Task: estimate the LAK result for orthorhombic Fe3Pd5 in Cmmm, #65 (opposite spins on successive (100) layers).
Answer: calculated VBM–CBM gap 0.0 eV

Task: estimate the M06-SX result for monoclinic Pb6S5Se in C2/m, #12 (-0.8% uniaxial deformation along [100]).
Answer: calculated minimum direct band gap 0.919 eV

Task: estimate the DFT-HSE06 result for cubic Mg6O8Sn in Fm-3m, #225.
Answer: V/N 10 A^3/atom

Task: estimate the r2SCAN+D3(BJ) result for monoclinic AsCl2F in Cm, #8 (remark: doubtful: it relaxed to a cell whose proportions differ from the given one's by over 8%; without LO-TO splitting).
Answer: highest optical phonon frequency at Γ 582 cm-1

Task: estimate the DFT-PBEsol result for trigonal C8Si5W3 in P3m1, #156.
Answer: N(E) within ~0.4 eV of EF 0.370 states/eV per atom

Task: estimate the MS-PBEl result for tetragonal FeMn2Pd2Pt in P4mm, #99 (remark: not the ground state).
Answer: magnetic moment 2.1 μ_B/atom

Q: What does rSCAN give for Mo2GaC MAX phase in P63/mmc (-1.6% uniaxial strain along [0001])?
A: The N(E) within ~0.2 eV of EF is 0.548 states/eV per atom.

Task: estimate the optB86b-vdW result for rhombohedral cadmium metagermanate in R-3c, #167 (in the ZnGeO3 lattice).
Answer: hole effective mass (harmonic mean over directions) 1.656 m_0